Simulation summary

Calculations on the Zn-As pair (Zn<sub>Ga</sub>–As<sub>Ga</sub>) in gallium arsenide (GaAs) (energetically preferred configuration in each charge state) with HSE06 yield a change in formation energy at a hydrostatic volume change of -1.5% (charge -1, Fermi level at the valence band top) of 69 meV, a change in formation energy at a hydrostatic volume change of +1.5% (charge -1, Fermi level at the valence band top) of -69 meV, a change in formation energy at -2% biaxial strain in the (001) plane in the most favourable orientation (charge -1, Fermi level at the valence band top) of -8 meV, a change in formation energy at +2% biaxial strain in the (001) plane in the most favourable orientation (charge -1, Fermi level at the valence band top) of -268 meV, a change in formation energy at -1% strain under uniaxial stress along [110] in the most favourable orientation (charge -1, Fermi level at the valence band top) of -58 meV and a change in formation energy at +1% strain under uniaxial stress along [110] in the most favourable orientation (charge -1, Fermi level at the valence band top) of -86 meV.

Calculations on an O atom (bonded to 1 In and 2 Ga; 2.56 Å from the defect) at an O vacancy (charge +2; the missing O was bonded to 1 In and 2 Ga; nearest metals Ga at 2.1 Å, Ga at 2.4 Å, In at 2.5 Å, Ga at 3.6 Å and Ga at 3.6 Å) in amorphous In-Ga oxide (In:Ga = 1:5) with LAK on r²SCAN geometries (remark: such values missed their lab check; a learned potential made the glass; includes a lasting rearrangement of the glass) yield a quadrupole coupling C_Q of ¹⁷O of 2.71 MHz.